amorphous SiO2 with 4.1 OH/nm², reaction [C2H3O2]* + Ti(NMe2)4 → NMe2* + [C2H3O2]Ti(NMe2)3 (Ti(NMe2)4 = tetrakis(dimethylamido)titanium) at a full inhibitor layer of acetic acid (bound by AcOH + OH* → C2H3O2* + H2O; 3.4 per nm²), 1.45 nm² cell | ωB97M-V//r2SCAN+rVV10 (remark: not checked against measurements; one patch of a glass that a learned potential made; the slab has a lower form) | ΔE, separated reactants → adsorbed products: -0.33 eV
single Sc atom on suspended single-layer 1T-ZrS2 with one V_S in the top face, where it lands from below | r2SCAN+rVV10 | QTAIM charge of Sc: 1.61 e | nearest-neighbor Sc–S distance: 2.38 Å | nearest-neighbor Sc–Zr distance: 3.38 Å
atomic O adsorbed on Mo(110) precovered with 1.7 PhEt per nm², 1.75 nm² cell, PhEt: ethylbenzene | optB88-vdW//rev-vdW-DF2 (remark: the same calculation in rev-vdW-DF2 missed its lab check on clean surfaces; the search may have missed a lower arrangement of the layer) | formation energy ΔEf with respect to gaseous H2O and H2: -1.97 eV
amorphous In-Ga-Zn oxide (In:Ga:Zn = 5:1:3), O atom (neighbours Ga at 1.87 Å (which has 4 O), Zn at 1.88 Å (3 O), Zn at 1.91 Å (4 O); 2.86 Å from the defect) at an O vacancy (charge +2; the missing O was bonded to 2 In and 2 Zn; nearest metals In at 2.4 Å, Zn at 2.5 Å, Zn at 2.5 Å, In at 2.7 Å and Zn at 3.0 Å), 1 eV broadening, energy scale calibrated to ZnO's measured peak | r2SCAN with a full core hole (remark: such values missed their lab check; a learned potential made the glass) | E_onset (O K-edge, σ = 0.25 Mb): 531.87 eV | centre of gravity of the oxygen K-edge X-ray absorption spectrum over 528–548 eV: 538.64 eV | energy position of peak 1 of 4 in the O K-edge X-ray absorption near-edge structure: 535.1 eV | E_peak (O K-edge XAS, 2nd of 4 peaks): 538.1 eV | O K-edge XANES peak position (peak 3 of 4): 540.5 eV | oxygen K-edge absorption peak energy (4th of 4 peaks): 545.1 eV
Ce-substituted Pca2₁ ZrO2, 12.5% of cation sites, (001) film at 0% biaxial strain, one quasi-random Zr28Ce4O64 cell, single domain, axis 1 the long one and 3 along the polarization as counted from fluorite | r2SCAN+rVV10 (remark: not checked against measurements) | stiffness coefficient C44: 81 GPa | stiffness coefficient C55: 78 GPa | stiffness coefficient C66: 111 GPa
polar orthorhombic Hf0.5Zr0.5O2 containing Sn on 6.25% of cation sites and uncompensated V_O on 1.56% of O sites, stress-free, one quasi-random Hf15Zr15Sn2O63 cell, single domain, axis 1 the long one and 3 along the polarization as counted from fluorite | r2SCAN+rVV10 | clamped-ion piezoelectric coefficient e33: 0.64 C/m² | e33, ionic part: -2.15 C/m² | clamped-ion elastic stiffness C33: 428 GPa
ZnF2(110), ligand transfer F* + AlCl(CH3)2 → CH3* + AlFCl(CH3), which hands CH3 to a top Zn atom (originally bonded to 5 F), 1.65 nm² cell | rev-vdW-DF2//r2SCAN+rVV10 (remark: r2SCAN+rVV10 missed its lab check on barriers; a higher saddle may lie on the way) | activation energy from the adsorbed state: 0.02 eV | TS energy relative to separated reactants: -1.76 eV | reverse activation energy from the adsorbed products: 0.03 eV | max_(i<j) (Ej − Ei) along the reaction path, including desorption: 1.92 eV
Si2H6 adsorbed on the hydroxylated (0001) surface of α-Al2O3, with 15.3 bridging OH groups per nm², coverage 0.73 per nm², intact | r2SCAN+rVV10 | energy cost of deforming the surface to its adsorbed geometry: 0.01 eV | deformation energy of the adsorbate: 0.05 eV | interaction energy between the deformed adsorbate and the deformed surface: -0.45 eV | ΔEc,nl on adsorption (nonlocal dispersion term): -0.24 eV
m-hafnium oxide, substitutional Mo impurity at the Hf site (Mo(Hf)), charge -3, spin 1/2, about C1 symmetry, nucleus: Hf with 7 O at 1.99 to 2.41 Å and 1 Mo at 2.74 Å, 2.74 Å from the atom with the most spin | HSE06 hybrid DFT (remark: this charge is never the stable one) | spin density integrated over the atom's Voronoi cell: -0.077 electrons | l = 0 projected spin population in the atom's PAW sphere: -0.001 electrons | l = 1 component of the spin population in the atom's PAW sphere: -0.001 electrons | integrated d spin density inside the atomic PAW sphere: -0.065 electrons
bixbyite In2O3 [Ia-3], interstitial Pt | r2SCAN with HSE06 band edges (remark: a lower state may be missing; spin-orbit coupling matters here, and is left out; less sure for a partly filled d or f shell; an unsure finite-size correction; a charge may not be stable; the host's gap may be too narrow) | (+4/+3) charge transition level above the VBM: 1.31 eV | (+4/+3) charge transition level below the CBM: 1.30 eV | (+3/+2) charge transition level above the VBM: 1.50 eV | (+3/+2) charge transition level below the CBM: 1.11 eV
CH3C(C)(CH2)NH2/β-Mo2N(001) (mixed Mo/N termination) | RPBE//rev-vdW-DF2 (remark: the same calculation in rev-vdW-DF2 missed its lab check) | formation energy taking CH4(g), NH3(g) and H2(g) as reference states: 4.12 eV
gas-phase dissociative electron attachment e⁻ + HiPr-amd → (CH3)2CHNHC(CH3)NC(CH3)2 + H⁻, parent molecule: N,N'-diisopropylacetamidine | ωB97M-V//ωB97X-D3(BJ) (remark: not checked against measurements) | thermodynamic energy threshold E_thr at 0 K: 2.95 eV
otherwise clean Si(001)-2×1, with one Ga atom just under the site, reaction H* + H* → H2(g) (recombinative desorption) at the two atoms of one dimer (Si-H and Si-H), 2.36 nm² cell | r2SCAN+rVV10 (remark: not checked against measurements) | overall reaction energy, products separated: 2.05 eV | E_rxn, adsorbed final state, no desorption: 2.00 eV | energy needed to release the adsorbed product into the gas phase: 0.05 eV
gaseous WF2⁻, quartet, anion of: tungsten difluoride | ωB97M-V//ωB97X-D3(BJ) (remark: the doublet is spin-contaminated, so the true gap may differ much; a ground state's spin is unsure) | electronic energy of the doublet relative to the quartet: 0.25 eV
clean NiSi(010) (Pnma setting, b the shortest axis), F atom (bonded to Si of the surface) of reacted CH2F2 (split into CH2F (on Si) and F (on Si)), coverage 0.89 per nm² | r2SCAN+rVV10 (remark: the thin slab distorts; the surface is metastable, as it has a lower form; other products may be lower) | distance from adsorbate F to the bonded surface Si atom: 1.61 Å | height above the topmost non-hydrogen atom of the adsorbate-free surface: 1.6 Å
Al(CH3)2_ads + RhF6_ads → Al(CH3)2F_ads + RhF5_ads over Rh(111) | harmonic transition-state theory on optB88-vdW//rev-vdW-DF2 (remark: the same calculation in rev-vdW-DF2 missed its lab check on barriers; the saddle is only one stage's, and another may be higher; DFT didn't follow the whole path) | 300 °C reverse rate constant per site at unit coverages, log10(k/s⁻¹): -8.4